{"formula": "Ru1 Si1", "sg": "Pm-3m", "case": "stretched equally in all directions within (100), thickness unconstrained", "xc": "r²SCAN", "out-of-plane strain at 0.8% biaxial strain [%]": -0.4, "out-of-plane strain at 2% biaxial strain [%]": -1.0, "out-of-plane strain at 4% biaxial strain [%]": -1.8, "out-of-plane strain at 6% biaxial strain [%]": -2.5}
{"formula": "cubic Y2O3", "sg": "Ia-3", "case": "Ca on Y's site next to N on O's site, charge +2, spin 1, on the Y site with 6 O at a mean 2.28 Å, about C1 symmetry, nucleus: N with 1 O at 1.26 Å, 1 Ca at 2.45 Å and 2 Y at 2.67 to 2.70 Å, part of the defect and with the most spin", "xc": "PBEsol on HSE06 geometries", "isotropic part of the nitrogen-14 hyperfine tensor [MHz]": 11.4, "¹⁴N dipolar HFCC A_dip (A∥ = A_iso + 2A_dip) [MHz]": -16.4, "¹⁴N nuclear quadrupole coupling constant [MHz]": 2.19, "Voronoi atomic spin population ρ [electrons]": 1.224}
{"formula": "homogeneous gas reaction in which ReF₆ and AlH₃ swap ligands to yield ReHF₅ and AlH₂F", "xc": "r2SCAN-D4//ωB97X-D3(BJ)", "remark": "not checked against measurements; strong spin-orbit coupling is left out", "transition-state enthalpy (298 K, doublet, step 1 of 2) relative to infinitely separated reactants [kJ mol⁻¹]": -19.3}
{"formula": "pristine (001) facet of monoclinic-phase ZrO₂", "case": "ordered monolayer of C6H6O (R-OH → RO* + H*, R = phenyl, H* on a surface anion), surface density 3.73 molecules per nm², 1 in each cell", "xc": "optB88-vdW on rev-vdW-DF2 geometries", "remark": "this kind of calculation missed its lab check; such changes were mostly too negative; the surface may rebuild to a lower form", "vacuum level shift ΔE_vac on coating, excluding band bending [eV]": -0.74}
{"formula": "amorphous SiO₂ surface with OSiMe3 and OH coverages of 2.1 and 2.1 nm⁻², respectively", "case": "etch step (*O)3Si(OSi(CH3)3) + H2O(g) → (*O)2Si(OH)(OSi(CH3)3) + *OH (H2O breaking the Si-O back bond), reacting Si initially has O nearest neighbors at 1.59, 1.61, 1.65 and 1.65 Å and loses its bond to the one at 1.65 Å, 1.45 nm² cell", "xc": "transition-state theory on HSE06-D3(BJ)//r2SCAN+rVV10 with a ωB97M-V cluster correction", "remark": "r2SCAN+rVV10 missed its lab check on barriers; one patch of a glass that a learned potential made; one site of one small amorphous model", "base-10 logarithm of the reaction rate in s⁻¹ per unoccupied site, starting from the gaseous reactant at 1 Torr and 25 °C": -14.4, "base-10 logarithm of the reaction rate in s⁻¹ per unoccupied site, starting from the gaseous reactant at 1 Torr and 250 °C": -7.6, "base-10 logarithm of the reaction rate in s⁻¹ per unoccupied site, starting from the gaseous reactant at 1 Torr and 600 °C": -3.9, "log10 k (k in s⁻¹, reaction from the adsorbed state, 25 °C)": -9.2, "log10 k (k in s⁻¹, reaction from the adsorbed state, 250 °C)": -0.6, "log10 k (k in s⁻¹, reaction from the adsorbed state, 600 °C)": 3.9}
{"formula": "[Ag(C₅H₇O₂)(OH)]- (solvent: water)", "case": "linear, singlet, ligand bound by 1 C; ligand, in any protonation state: acetylacetonate", "xc": "ωB97M-V/SMD//B3LYP-D4 with no outer waters", "Wiberg bond order between silver and the coordinating carbon of the ligand": 0.23, "WBI of the Ag–O(hydroxide) bond": 0.30}
{"formula": "Si₀.₇₅Ge₀.₂₅(110)/SiO₂ interface with Si₀.₇₅Ge₀.₂₅ pseudomorphically strained to Si", "case": "Si dangling bond (backed by three Si, a centre of the Pb family) near the interface, 0.9 Å into the Si0.75Ge0.25 from interface 1, total charge 0, reaction: Si• + H2S → Si-SH + H", "xc": "r²SCAN", "remark": "one path at one site in one model; the bonds that change differ from those named; the released atom ends up bonded, not free; the products have a lower arrangement; not checked against measurements", "energy of the transition state relative to the final state [eV]": 0.50}
{"formula": "gas-phase reaction MoH2Cp2 + cyclo[NHSiH2NHSiH2] → MoH(NHSiH2NHSiH3)Cp2", "case": "second reactant: a molecular model of a silazane ring of two Si; surface modeled: silicon nitride", "xc": "PW6B95-D3(BJ) on a saddle from the learned potential OrbMol-v2", "remark": "not checked against measurements; DFT didn't confirm this saddle; a structure keeps a stray imaginary mode", "saddle-point electronic energy on the singlet PES relative to the reactant asymptote [kJ mol⁻¹]": 151.4}